First-principles data

W(CO)6 adsorbed on fluorinated bixbyite Y2O3(111), with 3.1 bridging F per nm², coverage 0.52 per nm², intact / RPBE-D3//r2SCAN+rVV10 (remark: not checked against measurements) / E<sub>ad</sub> (negative values indicate attraction to the surface): -0.35 eV
the reaction Si2H6* → SiH3SiH2* + H* on Si-terminated CoSi2(111) precovered with 3.4 (EtCp) per nm², 1.49 nm² cell / RPBE//rev-vdW-DF2 (remark: the layer has a lower arrangement that the search missed; the barrier may be too high, as the path starts above the reactants' lowest state; a lower path may have been missed; the reactant is unbound in this method, so this means little) / intrinsic activation energy of the surface step, from the adsorbed reactant: 2.98 eV
Sn at the Σ9 (114)[1-10] symmetric tilt grain boundary in fcc Ir, one solute atom per 1.25 nm² / RPBE (remark: only its sign in r2SCAN was checked against measurements; the parted cell's thin grains changed as it relaxed) / ΔW<sub>sep</sub> per solute atom (Rice-Wang), solute at the most stable site of either fracture surface, negative for embrittlement: -1.70 eV
amorphous indium gallium zinc oxide with an atomic ratio of In:Ga:Zn = 4:1:1, O atom (bonded to 4 In; to 3 In without the defect; 3.79 Å from the defect) at interstitial H (charge +1; as a hydroxyl; nearest metals Zn at 2.3 Å, Ga at 2.5 Å, In at 2.6 Å, In at 3.4 Å and In at 3.4 Å) / DFT (r2SCAN) (remark: such values missed their lab check; a learned potential made the glass; includes a lasting rearrangement of the glass) / ¹⁷O quadrupole coupling constant (C_Q): 1.80 MHz / quadrupole asymmetry parameter η: 0.37